AgMgPdSc [F4̄3m] by r²SCAN → ε_2^inter(3 eV) 7.2, ε_2^inter(5 eV) 6.7
Au₂Bi₂Ca₃ [Cmmm] by r2SCAN+rVV10 → ε_2^inter(3 eV) 10, ε_2^inter(5 eV) 5.8
NdIr2Ge2 [P4/nmm] by r²SCAN → ε_2^inter(3 eV) 11, ε_2^inter(5 eV) 8.8
BiInLa₆ [P4/mmm] by r²SCAN → ε_2^inter(0.5 eV) 67, ε_2^inter(0.75 eV) 50, ε_2^inter(1 eV) 51, ε_2^inter(1.25 eV) 43, ε_2^inter(1.5 eV) 28, ε_2^inter(2 eV) 17
Mg4In3Bi4 [Immm] by r2SCAN+rVV10 → ε_2^inter(0.5 eV) 39, ε_2^inter(0.75 eV) 38, ε_2^inter(1 eV) 34, ε_2^inter(1.25 eV) 42, ε_2^inter(1.5 eV) 34, ε_2^inter(2 eV) 30
MgNi2In [P63/mmc] by r²SCAN → ε_2^inter(0.5 eV) 30, ε_2^inter(0.75 eV) 22, ε_2^inter(1 eV) 20, ε_2^inter(1.25 eV) 19, ε_2^inter(1.5 eV) 15, ε_2^inter(2 eV) 11
AsPd₈S₂ [C2/m] by r²SCAN → ε_2^inter(3 eV) 13, ε_2^inter(5 eV) 6.5
Ni₄Rh₅ [I4/mmm] by r²SCAN → ε_2^inter(3 eV) 16, ε_2^inter(5 eV) 4.9